First-principles data

a shorted capacitor of tetragonal (P4mm) PbTiO3 (001) between SrO-ended SrRuO3(001) electrodes, 17 cation planes thick, ending in TiO2, at -2% biaxial strain, cubic perovskite SrRuO3 strained to fit the film, abrupt single-domain model, planes counted from the interface that the polarization points away from by r²SCAN+rVV10 (remark: not checked against measurements) → average cation Bader charge in cation layer 1 2.29 e, average cation Bader charge in cation layer 2 1.44 e, average cation Bader charge in cation layer 3 2.30 e, average cation Bader charge in cation layer 4 1.44 e, average cation Bader charge in cation layer 5 2.30 e, average cation Bader charge in cation layer 6 1.44 e
a shorted capacitor of wurtzite Al0.67Sc0.33N (0001) between Ti(0001) electrodes, 8 cation planes thick, ordered alloy with zigzag chains of the rarer cation, hcp Ti strained to fit the film, single domain, planes counted from the interface that the polarization points away from by r²SCAN+rVV10 (remark: not checked against measurements; an electrode reconstructed; an interface reacted) → average cation Bader charge in cation layer 1 0.59 e, average cation Bader charge in cation layer 2 2.22 e, average cation Bader charge in cation layer 3 2.22 e, average cation Bader charge in cation layer 4 2.22 e, average cation Bader charge in cation layer 5 2.23 e, average cation Bader charge in cation layer 6 2.23 e
T-phase (P4mm) PbTiO3 (001) layer between two grounded Pt (001) contacts, 17 cation planes thick, ending in PbO, fcc Pt strained to fit the film, abrupt single-domain model, planes counted from the interface that the polarization points away from by r²SCAN+rVV10 (remark: not checked against measurements) → average cation Bader charge in cation layer 1 1.43 e, average cation Bader charge in cation layer 2 2.29 e, average cation Bader charge in cation layer 3 1.43 e, average cation Bader charge in cation layer 4 2.29 e, average cation Bader charge in cation layer 5 1.43 e, average cation Bader charge in cation layer 6 2.29 e
short-circuited ZrN(111)/wz-Al0.67Sc0.33N(0001)/ZrN(111) heterostructure with each electrode terminated by its Zr plane, single-domain ordered alloy film of 8 cation planes, less abundant cation in zigzag chains, atomically sharp contacts to rock-salt ZrN strained to the film, first plane at the interface P points away from by r²SCAN+rVV10 (remark: not checked against measurements) → average cation Bader charge in cation layer 1 2.19 e, average cation Bader charge in cation layer 2 2.23 e, average cation Bader charge in cation layer 3 2.23 e, average cation Bader charge in cation layer 4 2.23 e, average cation Bader charge in cation layer 5 2.23 e, average cation Bader charge in cation layer 6 2.23 e
MFM capacitor at V = 0 (film: Pca21 Hf0.5Zr0.5O2 (001), both electrodes: W (110)), 8 cation planes thick, ordered alloy, bcc W strained to fit the film, abrupt single-domain model, polarization counted from cubic fluorite, with 1/2 N added for each outermost cation at its top interface, polarized away from the top interface, planes counted from the interface that the polarization points away from by r²SCAN+rVV10 (remark: not checked against measurements) → average cation Bader charge in cation layer 1 2.56 e, average cation Bader charge in cation layer 2 2.67 e, average cation Bader charge in cation layer 3 2.67 e, average cation Bader charge in cation layer 4 2.67 e, average cation Bader charge in cation layer 5 2.67 e, average cation Bader charge in cation layer 6 2.67 e
MFM capacitor at V = 0 (film: Pca21 Hf0.5Zr0.5O2 (001), both electrodes: V (110)), 8 cation planes thick, ordered alloy, bcc V strained to fit the film, abrupt single-domain model, polarization counted from cubic fluorite, planes counted from the interface that the polarization points away from by r²SCAN+rVV10 (remark: not checked against measurements) → average cation Bader charge in cation layer 1 2.35 e, average cation Bader charge in cation layer 2 2.67 e, average cation Bader charge in cation layer 3 2.67 e, average cation Bader charge in cation layer 4 2.67 e, average cation Bader charge in cation layer 5 2.67 e, average cation Bader charge in cation layer 6 2.67 e
a shorted capacitor of wurtzite Al0.75Sc0.25N (0001) between Co(0001) electrodes, 8 cation planes thick, ordered alloy with zigzag chains of the rarer cation, hcp Co strained to fit the film, abrupt single-domain model, planes counted from the interface that the polarization points away from by r²SCAN+rVV10 (remark: not checked against measurements; an electrode reconstructed) → average cation Bader charge in cation layer 1 2.25 e, average cation Bader charge in cation layer 2 2.27 e, average cation Bader charge in cation layer 3 2.27 e, average cation Bader charge in cation layer 4 2.27 e, average cation Bader charge in cation layer 5 2.26 e, average cation Bader charge in cation layer 6 2.26 e
a shorted capacitor of tetragonal (P4mm) BaTiO3 (001) between Pt(001) electrodes, 16 cation planes thick, ending in TiO2 below and BaO above, fcc Pt strained to fit the film, abrupt single-domain model, polarized toward the top interface, reached by spontaneous reversal from the opposite polarity, planes counted from the interface that the polarization points away from by r²SCAN+rVV10 (remark: not checked against measurements) → average cation Bader charge in cation layer 1 2.19 e, average cation Bader charge in cation layer 2 1.57 e, average cation Bader charge in cation layer 3 2.28 e, average cation Bader charge in cation layer 4 1.56 e, average cation Bader charge in cation layer 5 2.28 e, average cation Bader charge in cation layer 6 1.56 e
short-circuited Al(111)/wurtzite Al0.67Sc0.33N(0001)/Al(111) capacitor, 8 cation planes thick, ordered alloy with zigzag chains of the rarer cation, fcc Al strained to fit the film, abrupt single-domain model, with 1/3 F added for each outermost cation at its top interface, polarized away from the top interface, planes counted from the interface that the polarization points away from by r²SCAN+rVV10 (remark: not checked against measurements; an electrode reconstructed) → average cation Bader charge in cation layer 1 2.23 e, average cation Bader charge in cation layer 2 2.23 e, average cation Bader charge in cation layer 3 2.23 e, average cation Bader charge in cation layer 4 2.23 e, average cation Bader charge in cation layer 5 2.23 e, average cation Bader charge in cation layer 6 2.23 e
a shorted capacitor of wurtzite GaN (0001) between O-ended IrO2(101) electrodes, 8 cation planes thick, rutile IrO2 strained to fit the film, single domain, planes counted from the interface that the polarization points away from by r²SCAN+rVV10 (remark: not checked against measurements; the electrode is strained by up to 5.6%; an interface reacted) → average cation Bader charge in cation layer 1 1.61 e, average cation Bader charge in cation layer 2 1.61 e, average cation Bader charge in cation layer 3 1.62 e, average cation Bader charge in cation layer 4 1.62 e, average cation Bader charge in cation layer 5 1.62 e, average cation Bader charge in cation layer 6 1.62 e
MFM capacitor of tetragonal (P4mm) KNbO3 (001) with its VN(001) top and bottom electrodes shorted, 17 cation planes thick, ending in NbO2, rock-salt VN strained to fit the film, abrupt single-domain model, planes counted from the interface that the polarization points away from by r²SCAN+rVV10 (remark: not checked against measurements) → average cation Bader charge in cation layer 1 2.71 e, average cation Bader charge in cation layer 2 0.84 e, average cation Bader charge in cation layer 3 2.81 e, average cation Bader charge in cation layer 4 0.83 e, average cation Bader charge in cation layer 5 2.83 e, average cation Bader charge in cation layer 6 0.83 e
short-circuited TiN(111)/wz-AlN(0001)/TiN(111) heterostructure with each electrode terminated by its Ti plane, monodomain film of 16 cation layers, rocksalt TiN electrodes strained to the film lattice, sharp interfaces, layer index increasing along P by r²SCAN+rVV10 (remark: not checked against measurements) → average cation Bader charge in cation layer 1 2.39 e, average cation Bader charge in cation layer 2 2.40 e, average cation Bader charge in cation layer 3 2.40 e, average cation Bader charge in cation layer 4 2.40 e, average cation Bader charge in cation layer 5 2.40 e, average cation Bader charge in cation layer 6 2.40 e
a shorted capacitor of wurtzite Al0.67Sc0.33N (0001) between Ti-ended TiN(111) electrodes, 8 cation planes thick, ordered alloy with zigzag chains of the rarer cation, at -2% biaxial strain, rock-salt TiN strained to fit the film, abrupt single-domain model, planes counted from the interface that the polarization points away from by r²SCAN+rVV10 (remark: not checked against measurements; the electrode is strained by up to 7.5%) → average cation Bader charge in cation layer 1 2.16 e, average cation Bader charge in cation layer 2 2.23 e, average cation Bader charge in cation layer 3 2.23 e, average cation Bader charge in cation layer 4 2.22 e, average cation Bader charge in cation layer 5 2.22 e, average cation Bader charge in cation layer 6 2.22 e
a shorted capacitor of polar (Pca21) Hf0.5Zr0.5O2 (111) between Ru(0001) electrodes, 6 cation planes thick, ordered alloy, hcp Ru strained to fit the film, abrupt single-domain model, polarization counted from cubic fluorite, with 1/2 O removed and 1/2 F added for each outermost cation at its top interface, polarized toward the top interface, planes counted from the interface that the polarization points away from by r²SCAN+rVV10 (remark: not checked against measurements) → average cation Bader charge in cation layer 1 2.57 e, average cation Bader charge in cation layer 2 2.67 e, average cation Bader charge in cation layer 3 2.67 e, average cation Bader charge in cation layer 4 2.67 e, average cation Bader charge in cation layer 5 2.67 e, average cation Bader charge in cation layer 6 2.45 e
short-circuited NbN(111)/wz-Ga0.67Sc0.33N(0001)/NbN(111) heterostructure with each electrode terminated by its N plane, single-domain ordered alloy film of 8 cation planes, less abundant cation in zigzag chains, atomically sharp contacts to rock-salt NbN strained to the film, first plane at the interface P points away from by r²SCAN+rVV10 (remark: not checked against measurements; the electrode is strained by up to 6.2%; an electrode reconstructed) → average cation Bader charge in cation layer 1 1.72 e, average cation Bader charge in cation layer 2 1.71 e, average cation Bader charge in cation layer 3 1.70 e, average cation Bader charge in cation layer 4 1.70 e, average cation Bader charge in cation layer 5 1.70 e, average cation Bader charge in cation layer 6 1.70 e
MFM capacitor at V = 0 (film: Pca21 HfO2 (001), both electrodes: Mo (110)), 4 cation planes thick, bcc Mo strained to fit the film, abrupt single-domain model, polarization counted from cubic fluorite, planes counted from the interface that the polarization points away from by r²SCAN+rVV10 (remark: not checked against measurements) → average cation Bader charge in cation layer 1 2.45 e, average cation Bader charge in cation layer 2 2.66 e, average cation Bader charge in cation layer 3 2.65 e, average cation Bader charge in cation layer 4 2.28 e
short-circuited NiSi2(111)/wz-GaN(0001)/NiSi2(111) heterostructure with each electrode terminated by its Si plane, 8 cation planes thick, fluorite-type NiSi2 strained to fit the film, abrupt single-domain model, planes counted from the interface that the polarization points away from by r²SCAN+rVV10 (remark: not checked against measurements) → average cation Bader charge in cation layer 1 1.60 e, average cation Bader charge in cation layer 2 1.61 e, average cation Bader charge in cation layer 3 1.62 e, average cation Bader charge in cation layer 4 1.62 e, average cation Bader charge in cation layer 5 1.62 e, average cation Bader charge in cation layer 6 1.62 e
T-phase (P4mm) BaTiO3 (001) layer between two grounded Pd (001) contacts, 17 cation planes thick, ending in BaO, fcc Pd strained to fit the film, abrupt single-domain model, planes counted from the interface that the polarization points away from by r²SCAN+rVV10 (remark: not checked against measurements) → average cation Bader charge in cation layer 1 1.49 e, average cation Bader charge in cation layer 2 2.28 e, average cation Bader charge in cation layer 3 1.56 e, average cation Bader charge in cation layer 4 2.29 e, average cation Bader charge in cation layer 5 1.56 e, average cation Bader charge in cation layer 6 2.29 e
shorted SrRuO3(001)/BaTiO3(001)/SrRuO3(001) MFM stack (tetragonal P4mm ferroelectric, SrO electrode termination), 17 cation planes thick, ending in TiO2, cubic perovskite SrRuO3 strained to fit the film, abrupt single-domain model, with Zr in place of all the outermost cations at its top interface, polarized toward the top interface, planes counted from the interface that the polarization points away from by r²SCAN+rVV10 (remark: not checked against measurements) → average cation Bader charge in cation layer 1 2.30 e, average cation Bader charge in cation layer 2 1.56 e, average cation Bader charge in cation layer 3 2.30 e, average cation Bader charge in cation layer 4 1.56 e, average cation Bader charge in cation layer 5 2.30 e, average cation Bader charge in cation layer 6 1.56 e
PbTiO3(001) thin-film capacitor (polar tetragonal P4mm phase) with Rh-terminated RhAl(001) electrodes at zero bias (short circuit), 16 cation planes thick, ending in TiO2 below and PbO above, CsCl-type RhAl strained to fit the film, abrupt single-domain model, polarized away from the top interface, planes counted from the interface that the polarization points away from by r²SCAN+rVV10 (remark: not checked against measurements; the electrode is strained by up to 7.8%) → average cation Bader charge in cation layer 1 1.37 e, average cation Bader charge in cation layer 2 2.30 e, average cation Bader charge in cation layer 3 1.43 e, average cation Bader charge in cation layer 4 2.30 e, average cation Bader charge in cation layer 5 1.43 e, average cation Bader charge in cation layer 6 2.30 e
shorted capacitor of polar (Pca21) Hf0.5Zr0.5O2 (001) on Ti-ended TiN(111) and under W(110), 8 cation planes thick, ordered alloy, rock-salt TiN and bcc W strained to fit the film, abrupt single-domain model, polarization counted from cubic fluorite, polarized toward the top interface, planes counted from the interface that the polarization points away from by r²SCAN+rVV10 (remark: not checked against measurements) → average cation Bader charge in cation layer 1 2.24 e, average cation Bader charge in cation layer 2 2.66 e, average cation Bader charge in cation layer 3 2.67 e, average cation Bader charge in cation layer 4 2.67 e, average cation Bader charge in cation layer 5 2.67 e, average cation Bader charge in cation layer 6 2.67 e
a shorted capacitor of wurtzite Al0.67Sc0.33N (0001) between Mo(110) electrodes, 8 cation planes thick, ordered alloy with zigzag chains of the rarer cation, bcc Mo strained to fit the film, abrupt single-domain model, planes counted from the interface that the polarization points away from by r²SCAN+rVV10 (remark: not checked against measurements) → average cation Bader charge in cation layer 1 2.18 e, average cation Bader charge in cation layer 2 2.23 e, average cation Bader charge in cation layer 3 2.23 e, average cation Bader charge in cation layer 4 2.22 e, average cation Bader charge in cation layer 5 2.23 e, average cation Bader charge in cation layer 6 2.23 e
short-circuited Cr(111)/wurtzite Al0.75Sc0.25N(0001)/Cr(111) capacitor, 8 cation planes thick, ordered alloy with zigzag chains of the rarer cation, bcc Cr strained to fit the film, abrupt single-domain model, planes counted from the interface that the polarization points away from by r²SCAN+rVV10 (remark: not checked against measurements; the electrode is strained by up to 7.1%; an electrode reconstructed) → average cation Bader charge in cation layer 1 2.24 e, average cation Bader charge in cation layer 2 2.26 e, average cation Bader charge in cation layer 3 2.26 e, average cation Bader charge in cation layer 4 2.26 e, average cation Bader charge in cation layer 5 2.26 e, average cation Bader charge in cation layer 6 2.26 e
shorted metal-insulator-metal capacitor with RuAl(110) electrodes and a wurtzite GaN(0001) dielectric, 8-cation-plane slab, RuAl of CsCl type strained in plane to fit the ferroelectric, abrupt interfaces, no domain walls, counting from the interface where P points into the film by r²SCAN+rVV10 (remark: not checked against measurements; the electrode is strained by up to 7.6%) → average cation Bader charge in cation layer 1 1.59 e, average cation Bader charge in cation layer 2 1.62 e, average cation Bader charge in cation layer 3 1.62 e, average cation Bader charge in cation layer 4 1.62 e, average cation Bader charge in cation layer 5 1.62 e, average cation Bader charge in cation layer 6 1.62 e